DFT results

PBEsol predicts that Ir<sub>6</sub>RuTi [P4/mmm] (remark: without LO-TO splitting) has a highest Γ-point phonon frequency of 253 cm^-1.
r2SCAN+rVV10 gives Mo3WS4Se4 [P1] an enthalpy of formation of -0.89 eV per atom.
r2SCAN+D3(BJ)-ATM predicts that scheelite lutetium orthovanadate (biaxial ε<sub>∥</sub> = -1%, (110) plane) has a direction-averaged optical dielectric constant of 4.888 and a directionally averaged long-wavelength refractive index of 2.211.
r2SCAN+D3(BJ)-ATM predicts that AgNb<sub>2</sub>Cl<sub>12</sub> [P-1] has an average volume per atom of 25.4 Å^3/atom.
r2SCAN gives Al<sub>4</sub>Cu [R-3m] (remark: without LO-TO splitting) a highest Γ-point phonon frequency of 321 cm^-1.
SCAN+rVV10 gives gamma-H<sub>4</sub>NI an average volume per atom of 13.1 Å^3/atom.
vdW-DF2 predicts that V<sub>2</sub>HfC<sub>3</sub> [P-3m1] has a computed E<sub>gap</sub> of 0.00 eV.
TM predicts that NbNaRb<sub>2</sub>O<sub>4</sub> [I-42m] has a computed E<sub>g</sub>^dir of 3.211 eV.
PBEsol predicts that CsBeP [P63/mmc] (remark: doubtful) has a static dielectric constant ε<sub>0</sub> of 13.2.
r2SCAN gives Mn<sub>3</sub>CrTa<sub>2</sub> [R-3m] (remark: doubtful) an average volume per atom of 13.9 Å^3/atom.
LDA gives lithium thioindate [P3m1] a computed E<sub>gap</sub> of 2.13 eV. When LiInS2 (orthorhombic, Pna21) is measured, the band gap is 3.57 eV.
rVV10 gives NbTa<sub>2</sub>Se<sub>6</sub>H<sub>3</sub> [Cm] a hole eff. mass (directional harmonic avg.) of 1.476 m₀, an isotropic shear modulus μ (Hill approximation) of 30.70 GPa, a Young's modulus E in the Hill approximation of 77.17 GPa, a highest Γ-point phonon frequency of the simulation cell of 1225 cm^-1, a mixing energy relative to TaSe<sub>2</sub>H and NbSe<sub>2</sub>H in the R3m structure of -0.698 meV/atom and a ν<sub>H</sub> of 0.257.
r2SCAN+D3(BJ) predicts that HfZrTiS6 [Cm] (+1.2% uniaxial deformation along [010]) (remark: without LO-TO splitting) has a highest Γ-point phonon frequency of 353 cm^-1.
PBEsol gives Cd2ZnO3 [Cc] (at 2.5 GPa) a min. optical phonon freq. at Γ (imag. as negative) of 46.21 cm^-1.
PBEsol predicts that GaYGe<sub>2</sub> [P4/mmm] has a ρ<sub>0λ</sub> within the basal plane of 9.380 10⁻¹⁶ Ω m², a ρλ product along [001] of 10.24 10⁻¹⁶ Ω m², a ν<sub>H</sub> of 0.300, a polycrystalline longitudinal sound velocity of 4.438 km/s, a transverse elastic wave velocity in the polycrystal of 2.371 km/s and a θ<sub>D</sub>^el of 295.3 K.
PET-MAD-S 1.6 (machine-learned potential) predicts that Ru<sub>4</sub>ZrTi<sub>3</sub> [Pmmm] has a B<sub>0</sub> of 151 GPa.
HSE06 predicts that SnAg<sub>2</sub>MgSe<sub>4</sub> [P-42m] (at the lattice parameters of MgAg<sub>2</sub>SnS<sub>4</sub>) has a computed E<sub>gap</sub> of 1.03 eV.
PBEsol predicts that ferroelectric lithium niobate has a static dielectric constant ε<sub>0</sub> of 38.6. Experimentally, LiNbO3 (R3c) has a static permittivity of 28 (single crystal, along polar axis).
LDA gives Ga<sub>2</sub>ZnSe<sub>2</sub>Te<sub>2</sub> [P1] a hole eff. mass (directional harmonic avg.) of 0.215 m₀.
HSE06 gives InYAgNaI<sub>6</sub> [R3] (biaxial ε<sub>∥</sub> = +1%, (0001) plane) an a of 8.002 angstrom, a c lattice constant of 22.18 angstrom, a crystal density of 4.439 g cm⁻³, a mean NN distance of 3.106 angstrom, a shortest I nearest-neighbour distance of 3.042 angstrom and a longest I–neighbour distance in the first coordination sphere of 3.559 angstrom.
PBEsol predicts that W<sub>2</sub>Ta<sub>2</sub>CN<sub>3</sub> [Pmm2] has an average volume per atom of 10.4 Å^3/atom.
r2SCAN predicts that Ni<sub>2</sub>PdPtSi<sub>2</sub> [P4mm] (-1.6% strain applied along the [001] axis) has a mean lateral strain ε<sub>lat</sub> of 0.588 %.
PBEsol predicts that Sr3Zn3BiAs2H3 [R3] (at 2.5 GPa) has an average volume per atom of 18.3 Å^3/atom.
SevenNet-0 (machine-learned potential) predicts that La4Ir4NiPd [C2/m] has an isotropic shear modulus μ (Hill approximation) of 16.90 GPa, a Young's modulus E in the Hill approximation of 47.81 GPa, a highest Γ-point phonon frequency of the simulation cell of 224.9 cm^-1, a mixing energy relative to La<sub>2</sub>Ir<sub>2</sub>Ni and La<sub>2</sub>Ir<sub>2</sub>Pd in the Immm structure of 2.711 meV/atom, a ν<sub>H</sub> of 0.414 and a polycrystalline longitudinal sound velocity of 3.211 km/s.
r2SCAN gives wurtzite GaN [P63mc] (+2.4% uniaxial strain along [1-100], other dimensions held) an energy difference ΔE with respect to the unstrained lattice of 6.899 meV/atom and a uniaxial stress (+ tensile, − compressive) of 8.251 GPa.
DD-RSH-CAM gives MgCd5S6 [Cm] (-3.6% biaxial strain in the (010) plane) a computed E<sub>g</sub>^dir of 2.958 eV.
r2SCAN gives CdHgZn3S5 [R3m] an enthalpy of formation of -0.77 eV per atom.
SevenNet-l3i5 (machine-learned potential) gives RhCaAs [P-6m2] (remark: without LO-TO splitting) a highest Γ-point phonon frequency of 237 cm^-1.
MACE-MPA-0 (machine-learned potential) gives Ni5Al3 [Im-3m] an enthalpy of formation of -0.53 eV per atom.
PBEsol gives InZrHf [I4mm] an enthalpy of formation of -0.24 eV per atom.
HSE06 gives MgCd3S3Se [P3m1] (remark: without LO-TO splitting) a highest Γ-point phonon frequency of 324 cm^-1.
r2SCAN predicts that Ru4NiPt3P4 [P-43m] has an enthalpy of formation of -0.53 eV per atom.